With harmonic transition-state theory on r2SCAN+rVV10//rev-vdW-DF2, we obtain for surface reaction Mo(CO)6* → Mo(CO)5* + CO* over Si-terminated tetragonal MoSi2(112) pre-covered by 4.8 adsorbed CH3 per square nanometre (lateral cell area: 1.65 nm²) (remark: the same calculation in rev-vdW-DF2 missed its lab check on clean surfaces' barriers; the surface itself rearranges; the layer rearranges into a higher form than its reference, and a lower one may exist; may be too fast, as any rise to the separated fragments isn't counted) a log10 of the forward rate constant in s⁻¹ (200 °C) of -20.8, a log10 of the forward rate constant in s⁻¹ (300 °C) of -15.3, a log10 of the forward rate constant in s⁻¹ (400 °C) of -11.4 and a log10 of the reaction probability per collision from the gas (300 °C, if the layer doesn't block it) of -28.8. With CCSD(T)//PBE0-D3(BJ), we obtain for the gas-phase reaction NiI2 + NH3 → NiI(NH2) + HI (remark: not checked against measurements; the program warned about an electronic state) a reaction enthalpy at 298 K of 100.3 kJ/mol. Calculations on aqueous Si-O scission with H3PO4 as the etching species (SiF3-OSiH3 cluster for SiO2) (microsolvated with 1 extra H2O, 1 mol·L⁻¹ etchant, associative (via adduct)) with ωB97M-V/SMD//B3LYP-D4 (remark: this method missed its lab check; the change with temperature is unreliable) yield a Gibbs energy barrier at 80 °C (largest rise from the reactants or any minimum reached first) of 65.6 kJ/mol, a log10 of the Eyring rate per bond in s⁻¹ (80 °C, 1 mol/L of etchant) of 3.2, a Gibbs energy barrier at 160 °C (largest rise from the reactants or any minimum reached first) of 81.7 kJ/mol and a log10 of the Eyring rate per bond in s⁻¹ (160 °C, 1 mol/L of etchant) of 3.1. Calculations on the reaction Zr* + 4 F* + 2 SiBr4(g) → Zr vacancy + ZrF2Br2(g) + 2 SiFBr3(g) at a top Zr atom (originally bonded to 6 F) on amorphous-phase ZrF4 (A = 1.39 nm² per surface cell) with r2SCAN+rVV10 (remark: this method missed its lab check on which materials etch; one site of one small amorphous model) yield an overall reaction energy per atom removed of 2.23 eV.